[BLYP] delafossite CuAlO2 in No. 166: conduction-band effective mass = 0.67 m_e
[HSE06 hybrid DFT] ordered Mg0.75Zn0.25Se0.25S0.25Te0.5 in No. 6, periodic 2/2 multilayer: conduction-band effective mass = 0.22 m_e
[AM05] Cs2CAs2 in No. 12 (remark: doubtful): conduction-band effective mass = 1.22 m_e
[PBEsol+D3] ordered AgAl0.5Ga0.5O2 in No. 164, periodic 1/1 multilayer: conduction-band effective mass = 0.39 m_e
[AM05] PbCdSTe in No. 160: conduction-band effective mass = 0.15 m_e
[r2SCAN meta-GGA] ordered Hg0.5Zn0.5S in No. 8: conduction-band effective mass = 0.11 m_e
[mTASK] ordered GeSe0.25S0.25Te0.5 in No. 6, periodic 1/1 multilayer: conduction-band effective mass = 0.22 m_e
[mBJ] ordered LiTa0.5Nb0.5FeSn in No. 115, periodic 1/1 multilayer: conduction-band effective mass = 0.42 m_e
[MVS] ordered Sr0.5Ca0.5O in No. 166, periodic 1/1 multilayer: conduction-band effective mass = 0.53 m_e
[r2SCAN meta-GGA] KYbSe2 in No. 194: conduction-band effective mass = 0.52 m_e
[TASK] PbO in Pmn21 (remark: doubtful): conduction-band effective mass = 0.34 m_e
[HLE17] SnGeS4 in I-4, 1 + 1 superlattice: conduction-band effective mass = 0.66 m_e
[r2SCAN meta-GGA] AgAlGaS3Br in No. 8, periodic 1/1 multilayer: conduction-band effective mass = 0.25 m_e
[TPSS] Al2Te3 in No. 109: conduction-band effective mass = 0.40 m_e
[PBEsol+U] InVO4-III: conduction-band effective mass = 2.11 m_e
[r2SCAN meta-GGA] ordered CsBa0.5Sr0.5Sb in No. 49, periodic 1/1 multilayer: conduction-band effective mass = 0.27 m_e
[r2SCAN meta-GGA] ordered Na0.5Li0.5ScS2 in No. 156, periodic 3/3 multilayer (remark: doubtful: the result may have an error that comes from the set-up or the analysis): conduction-band effective mass = 1.00 m_e
[r2SCAN meta-GGA] K2ZrTiO6 in Cm, 1 + 1 superlattice: conduction-band effective mass = 1.67 m_e
[GGA-PBEsol] YTaIr2Sb2 in No. 31: conduction-band effective mass = 0.69 m_e
[r2SCAN meta-GGA] ordered CaSi0.5Ge0.5O3 in No. 225, periodic 1/1 multilayer: conduction-band effective mass = 0.32 m_e
[r2SCAN meta-GGA] ordered Cd0.5Hg0.5CN2 in No. 166, periodic 2/2 multilayer: conduction-band effective mass = 0.88 m_e
[rev-vdW-DF2] PNBrCl in No. 8, periodic 1/1 multilayer (remark: doubtful): conduction-band effective mass = 2.60 m_e
[r2SCAN meta-GGA] BaGaSnH in No. 156: conduction-band effective mass = 0.04 m_e
[HSE06 hybrid DFT] ordered Zr0.5Ti0.5SiO4 in No. 119, periodic 1/1 multilayer (remark: doubtful): conduction-band effective mass = 3.73 m_e
[HSE06 hybrid DFT] LiNbO3-type MgTiO3 in No. 161: conduction-band effective mass = 1.69 m_e
[r2SCAN+D3(BJ)] TiPt2Se3S3 in No. 148, periodic 2/2 multilayer: conduction-band effective mass = 1.45 m_e
[GGA-PBEsol] ordered CuIn0.5Ga0.5O2 in No. 166, periodic 1/1 multilayer: conduction-band effective mass = 0.47 m_e
[GGA-PBEsol] Cd3Zn3SeSTe4 in Pm, 1 + 1 superlattice (remark: doubtful: the gap is so narrow that the bands may be inverted): conduction-band effective mass = 0.06 m_e
[vdW-DF2] FrCsPtH2 in I4mm, 3 + 3 superlattice: conduction-band effective mass = 0.40 m_e
[GGA-PBEsol] ordered In0.5Ga0.5P0.5As0.25Sb0.25 in No. 5, periodic 3/3 multilayer (remark: doubtful: the gap is so narrow that the bands may be inverted): conduction-band effective mass = 0.02 m_e
[TASK] YInO3 in No. 194: conduction-band effective mass = 0.40 m_e
[optB88-vdW] ordered Mg0.25Hg0.25Cd0.5Se in No. 17, periodic 2/2 multilayer: conduction-band effective mass = 0.06 m_e